Calculations on Mo₃As (No. 223) with hybrid DFT (HSE06) yield a density of states within about 0.4 eV of the Fermi level of 0.409 states/eV per atom.
Calculations on an In atom occupying an Al lattice site (In_{Al}) (next to 6 Al and 6 Cu) in NiCu₂Al₂ (No. 160) (1 in 14) with hybrid DFT (HSE06) yield a density of states within about 0.4 eV of the Fermi level of 0.323 states/eV per atom.
Calculations on a neutral N interstitial in Au3Zn13 (Amm2) (32-atom cell) with DFT (LDA) yield a density of states within about 0.4 eV of the Fermi level of 0.260 states/eV per atom.
With r2SCAN+SOC, we obtain for a neutral Cu-on-Al antisite defect (Cu_{Al}) in Rh₂CuAl (No. 123) (32-atom cell) a density of states within about 0.4 eV of the Fermi level of 0.869 states/eV per atom.
With WC, we obtain for RhPdO₂ (No. 166) a density of states within about 0.4 eV of the Fermi level of 0.300 states/eV per atom.
Calculations on cobalt(II) selenide (No. 164) with r2SCAN+rVV10+SOC yield a density of states within about 0.4 eV of the Fermi level of 0.934 states/eV per atom.
Calculations on a Pb atom occupying an Ag lattice site (Pb_{Ag}) (site 1 of 5) in Au₃Ag₁₂Cu (No. 123) (1 in 24) with DFT (PBEsol) yield a density of states within about 0.4 eV of the Fermi level of 0.301 states/eV per atom.
With DFT (r2SCAN), we obtain for a neutral Hf monovacancy (V_{Hf}) (site 3 of 3) in Hf₅Cu₃ (No. 123) (32-atom cell) a density of states within about 0.4 eV of the Fermi level of 0.894 states/eV per atom.
Calculations on MgHfCuZn (No. 216) with optB86b-vdW (remark: doubtful) yield a density of states within about 0.4 eV of the Fermi level of 0.376 states/eV per atom.
Calculations on a neutral W-on-Ti antisite defect (W_{Ti}) (site 3 of 4) in Ti₄WAl₂C₃ (No. 160) (40-atom cell) with DFT (PBEsol) yield a density of states within about 0.4 eV of the Fermi level of 0.383 states/eV per atom.
With r2SCAN+rVV10, we obtain for Ti₄PbSiN₂ (No. 10) (remark: doubtful: the cells may differ in a second way, such as a distortion that only some of them made, so their differences needn't come from the stated change) a density of states within about 0.4 eV of the Fermi level of 0.534 states/eV per atom and an energy of mixing from Ti2PbN and Ti2SiN in the R-3m structure of 42.88 meV/atom.
With WC, we obtain for ordered CuTe₀.₂₅Se₀.₂₅S₀.₅ (No. 1) a density of states within about 0.4 eV of the Fermi level of 0.239 states/eV per atom.
With DFT (LDA), we obtain for a Rh atom occupying a Nb lattice site (Rh_{Nb}) in niobium monoxide (No. 221) (16.7% Rh) a density of states within about 0.4 eV of the Fermi level of 0.399 states/eV per atom.
Calculations on SrCa₆ (No. 148) with DFT (PBEsol) (remark: doubtful) yield a density of states within about 0.4 eV of the Fermi level of 1.459 states/eV per atom.
With hybrid DFT (HSE06), we obtain for a neutral Ba monovacancy (V_{Ba}) (next to 4 Cu and 8 Ge) in Ba₂CuGe₃ (No. 69) (24-atom cell) a density of states within about 0.4 eV of the Fermi level of 0.336 states/eV per atom.
Calculations on PdPtGe (No. 186) with DFT (PBEsol) yield a density of states within about 0.4 eV of the Fermi level of 0.344 states/eV per atom.